Formula & Space group & Theory & Result \\
\hline
BaPt$_4$Zn$_9$ & No. 140 & r2SCAN & Pt-site V$_{zz}$ -8.49 ×10²¹ V/m²; asymmetry parameter η of the Pt EFG tensor 0.77 \\
PbAuF$_4$ & No. 2 & r2SCAN+rVV10 & Au-site V$_{zz}$ -6.22 ×10²¹ V/m²; asymmetry parameter η of the Au EFG tensor 0.60; absolute value of the nuclear quadrupole coupling constant of gold 82.2 MHz; highest NQR transition frequency for Au 43.5 MHz \\
PbAu$_2$Cl$_8$ & No. 97 & r2SCAN+rVV10 & Au-site V$_{zz}$ 1.10 ×10²¹ V/m²; asymmetry parameter η of the Au EFG tensor 0.88; absolute value of the nuclear quadrupole coupling constant of gold 14.5 MHz; highest NQR transition frequency for Au 8.13 MHz \\
BaLa$_2$Rh & No. 166 & r2SCAN & Rh-site V$_{zz}$ -2.38 ×10²¹ V/m²; asymmetry parameter η of the Rh EFG tensor 0.00 \\
Cs$_2$BaHgBr$_6$ & No. 14 & r2SCAN+rVV10 & Hg-site V$_{zz}$ -2.33 ×10²¹ V/m²; asymmetry parameter η of the Hg EFG tensor 0.62; absolute value of the nuclear quadrupole coupling constant of mercury 21.8 MHz; highest NQR transition frequency for Hg 11.6 MHz \\
MgAu$_2$In & No. 59 & r2SCAN & Au-site V$_{zz}$ 2.34 ×10²¹ V/m²; asymmetry parameter η of the Au EFG tensor 0.19 \\
IrAl$_2$ & No. 62 & r2SCAN & Ir-site V$_{zz}$ -24.8 ×10²¹ V/m²; asymmetry parameter η of the Ir EFG tensor 0.10; absolute value of the nuclear quadrupole coupling constant of iridium 490 MHz; highest NQR transition frequency for Ir 245 MHz \\
Mg$_3$Ir$_3$Zn$_2$B & No. 189 & r2SCAN & B-site V$_{zz}$ -0.19 ×10²¹ V/m² \\
SrAuAl$_4$Ge$_2$ & No. 166 & r2SCAN & Au-site V$_{zz}$ -7.92 ×10²¹ V/m²; asymmetry parameter η of the Au EFG tensor 0.00 \\
Pd$_2$Pt$_3$Au & No. 12 & r2SCAN & Au-site V$_{zz}$ 1.12 ×10²¹ V/m²; asymmetry parameter η of the Au EFG tensor 0.46; absolute value of the nuclear quadrupole coupling constant of gold 14.9 MHz; highest NQR transition frequency for Au 7.69 MHz \\
ZrCoAu & No. 63 & r2SCAN & Au-site V$_{zz}$ -23.2 ×10²¹ V/m²; asymmetry parameter η of the Au EFG tensor 0.01; absolute value of the nuclear quadrupole coupling constant of gold 307 MHz; highest NQR transition frequency for Au 153 MHz \\
CaAuF6 & P-1 & r2SCAN & Au-site V$_{zz}$ -17.3 ×10²¹ V/m²; asymmetry parameter η of the Au EFG tensor 0.04 \\
Cu$_2$NpIrO$_8$ & No. 65 & r2SCAN+U & Ir-site V$_{zz}$ -10.6 ×10²¹ V/m²; asymmetry parameter η of the Ir EFG tensor 0.77 \\
Rb$_6$AuI$_2$Cl$_3$ & No. 12 & r2SCAN+rVV10 & Au-site V$_{zz}$ 3.12 ×10²¹ V/m²; asymmetry parameter η of the Au EFG tensor 0.42; absolute value of the nuclear quadrupole coupling constant of gold 41.2 MHz; highest NQR transition frequency for Au 21.2 MHz \\
SrPtGe$_2$Si & No. 107 & r2SCAN & Pt-site V$_{zz}$ -11.3 ×10²¹ V/m²; asymmetry parameter η of the Pt EFG tensor 0.00 \\
La$_2$Mg$_4$PdAu & No. 38 & r2SCAN & Au-site V$_{zz}$ 29.5 ×10²¹ V/m²; asymmetry parameter η of the Au EFG tensor 0.29 \\
LaPtAuCd$_2$ & No. 107 & r2SCAN & Au-site V$_{zz}$ -29.5 ×10²¹ V/m²; asymmetry parameter η of the Au EFG tensor 0.00; absolute value of the nuclear quadrupole coupling constant of gold 390 MHz; highest NQR transition frequency for Au 195 MHz \\
WPt$_2$Ag & No. 123 & r2SCAN & W-site V$_{zz}$ 3.28 ×10²¹ V/m²; Pt-site V$_{zz}$ 4.19 ×10²¹ V/m²; asymmetry parameter η of the Pt EFG tensor 0.00 \\
MgAu$_4$ & No. 87 & r2SCAN & Au-site V$_{zz}$ -5.53 ×10²¹ V/m²; asymmetry parameter η of the Au EFG tensor 0.91 \\
Sr$_2$Rh$_4$AuSb$_3$ & No. 115 & r2SCAN & Au-site V$_{zz}$ 4.44 ×10²¹ V/m²; asymmetry parameter η of the Au EFG tensor 0.00 \\
CoPtCu & No. 129 & r2SCAN & Pt-site V$_{zz}$ 9.55 ×10²¹ V/m²; asymmetry parameter η of the Pt EFG tensor 0.00 \\
AcMg$_2$Pt & No. 63 & r2SCAN & Pt-site V$_{zz}$ 29.1 ×10²¹ V/m²; asymmetry parameter η of the Pt EFG tensor 0.71 \\
TiV$_2$Pt & No. 40 & r2SCAN & Pt-site V$_{zz}$ 1.61 ×10²¹ V/m²; asymmetry parameter η of the Pt EFG tensor 0.35 \\
LaY$_2$Mg$_3$Ir$_2$Pd & No. 38 & r2SCAN & La-site V$_{zz}$ 1.02 ×10²¹ V/m²; asymmetry parameter η of the La EFG tensor 0.70; absolute value of the nuclear quadrupole coupling constant of lanthanum 5.06 MHz; highest NQR transition frequency for La 1.03 MHz \\